Computed values

| Compound | Case | Method | Remark | Shortest bond length Ta-Ta [Å] | Longest bond length Ta-Ta [Å] | Bond length Ta-Si (to the adsorbate) [Å] |
|---|---|---|---|---|---|---|
| adsorbate-free Ta (110) facet | surface Ta atom (bonded to 10 Ta, and to 2 Si of the adsorbate; level with the adsorbate-free surface's top heavy atom) beside the adsorbed product of the step Si2H6 → SiH3* + SiH3*, adsorbate coverage of 0.81 per nm² | r2SCAN+rVV10 | the product may have lower forms | 2.82 | 3.32 | 2.57 |